Within GGA-PBE, Nb$_2$VN$_3$ in P-6m2 is found to have a density of states within about 0.2 eV of the Fermi energy of 0.145 states/eV per atom.